Simulation summary

Formula	Symmetry	Case	Theory	Result
orthorhombic KSiO2H	Cmcm	lattice fixed to that of KCO2H	r2SCAN	mean distance to the nearest neighbour 1.732 Å; mean distance from the Si site to its 3 nearest neighbours 1.512 Å
cubic Ti3Pt	Pm-3n	sheared by +0.75% between the [110] and [001] axes	r2SCAN	mean distance to the nearest neighbour 2.585 Å; shortest distance from Ti to its first shell of neighbours 2.513 Å; longest distance from Ti to its first shell of neighbours 3.086 Å
monoclinic In3Al2PSb4	Cm	sheared by +4.5% between the [010] and [001] axes	HSE06	mean distance to the nearest neighbour 2.611 Å; shortest distance from P to its first shell of neighbours 2.392 Å; longest distance from P to its first shell of neighbours 2.594 Å
rhombohedral La2BiSbO6	R3	lattice fixed to that of Y2BiSbO6	r2SCAN	mean distance to the nearest neighbour 2.151 Å; mean distance from the La site to its 6 nearest neighbours 2.436 Å